HSEsol predicts that a neutral Sb-on-S antisite (next to 1 Cu and 1 S) in Rb2Ba3Cu2Sb2S10 in C2/m (38-atom cell) has a calculated occupied-unoccupied gap of 0.759 eV, a net magnetic moment of the simulation cell (spin only) of 1 μB and a largest local spin magnetic moment μ_spin of 0.231 μB.
r2SCAN gives Pb substituting for Ag in AgAlSe2 in P-4m2 (1 in 8) a substitutional energy of 1.62 eV.
HSE06 gives an ultrathin sheet of tungsten dichloride dioxide in Cc, monoclinic (thickness 1 layer) an ionisation energy of 8.99 eV.
PBEsol gives a (10-10) surface slab of Sc3As2S (roughly 10 Å in thickness, a {211} face of the cubic parent, outermost scandium substituted with bismuth) a near-Fermi-level density of states (DOS, window half-width ≈ 0.2 eV) of 0.271 states/eV per atom.
DD-PBE0 gives gallium replacing cadmium (Ga_Cd) in ZnCdMgS3 in Cm, monoclinic (16.7% Ga substitution) (remark: doubtful) a net magnetic moment of the simulation cell (spin only) of 0.500 μB and a largest local spin magnetic moment μ_spin of 0.177 μB.
LDA gives the (1 0 0) NiCs2Cl5 surface in I4mm, tetragonal (18.0 Å slab) a CBM depth below vacuum of 5.76 eV.
r2SCAN predicts that neutral antisite calcium on the hafnium sublattice (Ca_Hf) in orthorhombic calcium hafnate (40-site supercell) has a net magnetic moment of the simulation cell (spin only) of 2 μB and a largest local spin magnetic moment μ_spin of 0.251 μB.
r2SCAN predicts that tin replacing zirconium (Sn_Zr) (next to 3 C and 3 N) in Zr2Hf5C3N4 in Cm, monoclinic (site fraction 1/6) has a near-Fermi-level density of states (DOS, window half-width ≈ 0.4 eV) of 0.240 states/eV per atom.
PBEsol gives Pb substituting for Bi in RhPdBi4 in P4/mmm (1 in 16) a near-Fermi-level density of states (DOS, window half-width ≈ 0.4 eV) of 0.496 states/eV per atom.
HSE06 predicts that the (110) surface of MnFe4PtNi4 in P4mm (3.6 Å film) has a near-Fermi-level density of states (DOS, window half-width ≈ 0.2 eV) of 0.227 states/eV per atom, a spin polarisation in the vicinity of the Fermi level of 8.69 % and a largest local spin magnetic moment μ_spin of 4.287 μB.
r2SCAN+rVV10 gives Be substituting for Ga in Cr2GaC MAX phase in P63/mmc (1 in 8) a near-Fermi-level density of states (DOS, window half-width ≈ 0.4 eV) of 0.743 states/eV per atom.
LDA gives ScVO3 in R-3 a near-Fermi-level density of states (DOS, window half-width ≈ 0.2 eV) of 0.612 states/eV per atom, a spin polarisation in the vicinity of the Fermi level of 99.25 % and a largest local spin magnetic moment μ_spin of 1.733 μB.
HSE06 predicts that the (1 1 0) SnZnRhIr surface in F-43m, cubic (4.4 Å slab) has a calculated electronic band gap of 0.00 eV.
r2SCAN gives the (0 1 0) calcium peroxide surface in C2/c, monoclinic (8.9 Å slab) an ionisation energy of 3.64 eV.
v2-sregTM gives a (110) surface slab of GaIrRuCr (with a thickness of about 10 Å) (remark: not the ground state) a net spin moment of 0.54 Bohr magnetons per atom.
r2SCAN+SOC predicts that the (1 0 0) GeSiC2 surface in Ama2, orthorhombic (10.6 Å slab) has a near-Fermi-level density of states (DOS, window half-width ≈ 0.2 eV) of 0.232 states/eV per atom.
HSE06 gives niobium replacing zirconium (Nb_Zr) in In9Zr2 in P-3m1, trigonal (site fraction 1/6) a near-Fermi-level density of states (DOS, window half-width ≈ 0.4 eV) of 0.350 states/eV per atom.
HSE06 predicts that Cd4MgS3Te2 in I-4m2, tetragonal has a lattice parameter a of 4.354 Å, a unit cell dimension c of 30.38 Å, a mass per unit volume of 4.759 g/cm3, a mean nearest-neighbour distance of 2.631 Å and a smallest interatomic separation of 2.571 Å.
HSE06 gives the (100) surface of Ni2AuGa in Pmma (8.9 Å film) a calculated electronic band gap of 0.00 eV.
r2SCAN+SOC gives an ultrathin sheet of TaSeTe in P3m1, trigonal (4-layer-thick film) (remark: doubtful) a workfunction of 4.80 eV.
HSE06 predicts that the (10-10) Al2Cu3Ti surface in P63/mmc, hexagonal (3.5 Å slab) has a calculated electronic band gap of 0.00 eV.
PBEsol gives CdZn4S5 in Imm2 an isotropic aggregate V_S of 2.621 km s⁻¹ and an elastic Debye temperature θ_D of 321.0 K.
HSE06 gives Cu4Ca3Si2 in C2/m, monoclinic a near-Fermi-level density of states (DOS, window half-width ≈ 0.2 eV) of 0.283 states/eV per atom.
HSE06 predicts that Ti2MoFe in P4/mmm (remark: doubtful: it includes the strain energy of another functional's geometry) has a ΔH_f of 0.09 eV atom⁻¹.